DFT results

Task: estimate the r²SCAN result for the Al-N pair (Al on Si's site and N off-centre on a vacant Ni site) in NiSi (Pnma) (MnP type structure, 96-site supercell, 4.05 Å apart, on lattice sites 3.48 Å apart, sharing 1 host neighbour, N beside 3 Si and 1 Ni).
Answer: change in relaxation volume upon pair formation 0.3 Å^3, maximum host-atom displacement 0.54 Å, partial charge on aluminum from Bader analysis 1.95 e, minimum Al-Ni distance 2.37 Å, off-centre shift of aluminum relative to its lattice site 0.12 Å and partial charge on nitrogen from Bader analysis -2.19 e

Q: What does r²SCAN give for the substitutional-interstitial Al-B pair (Al on the Mo site) in molybdenum (Mo) (Im-3m, #229) (108-site supercell, 1.96 Å apart, sharing 4 host neighbours, B beside 5 Mo)?
A: The change in relaxation volume upon pair formation is -1.8 Å^3, the maximum host-atom displacement is 0.40 Å, the partial charge on aluminum from Bader analysis is 1.59 e, the minimum Al-Mo distance is 2.61 Å, the off-centre shift of aluminum relative to its lattice site is 0.40 Å and the partial charge on boron from Bader analysis is -1.46 e.